tetragonal manganese aluminum silicide (MnAlSi) [P4/nmm] (double counting: fixed, bands: r2scan, kelvin: 600) was studied in r²SCAN+DMFT at 600 K with a fixed double counting, paramagnetic, where its DMFT spectral gap in the paramagnetic state equals 0.0 eV, its maximum single-axis long-lived local moment of the paramagnetic phase from DMFT equals 1.54 μ_B and its largest DMFT instantaneous local moment m_inst along the spin quantisation axis equals 2.32 μ_B.
monoclinic Ti-Nb-Al compound Ti4NbAl [P2_1/m] was studied in r2SCAN meta-GGA, where its bulk modulus B equals 121 GPa.
orthorhombic SiOF2 [Pnma] was studied in r²SCAN+rVV10, where its enthalpy of formation equals -3.29 eV per atom.
Within r²SCAN+U, tetragonal Ca2MnO4 (dicalcium manganate) [I4_1/acd] is found to have an enthalpy of formation of -2.78 eV per atom.
Within r2SCAN meta-GGA, triclinic strontium yttrium bismuth selenide (Sr2YBiSe5) [P-1] is found to have a mass per unit volume of 5.11 g/cm^3, an E_compound − E_competing phases of 41 meV atom⁻¹ and a cohesive energy of the solid of 4.27 eV per atom.
K4Ag6BaF24 [P1] was studied in r2SCAN meta-GGA, where its net spin moment equals 0.00 μB/atom.
hexagonal WNF [P-62m] was studied in r2SCAN meta-GGA, where its enthalpy of formation equals -1.17 eV per atom.
Within r²SCAN+U, orthorhombic ordered In0.5Ga0.5VO3 [Ibca] is found to have a mass per unit volume of 5.79 g/cm^3 and an E_compound − E_competing phases of 43 meV atom⁻¹.
tetragonal Zr-Fe-Sn compound ZrFeSn2 [P-4m2] was studied in r2SCAN meta-GGA (remark: the magnetic order is undecided), where its maximum local moment m_max equals 2.85 μ_B, its μ0M equals 0.38 T, its modulus of the electron spin polarization P(EF) equals 33 % and its E(lowest non-FM order) − E(FM) equals 0.0 meV per magnetic atom.
monoclinic Dy2Ti2O7 (dysprosium dititanate) [C2/m] was studied in B3LYP (remark: 4f moments left out), where its net spin moment equals 0.00 μB/atom.
Within r2SCAN meta-GGA, orthorhombic cobalt nickel boride (Co2NiB) [Pnma] is found to have a net spin moment of 0.82 μB/atom.
trigonal titanium niobium carbide (TiNb2C3) [P-3m1] was studied in r2SCAN meta-GGA, where its bulk modulus B equals 295 GPa.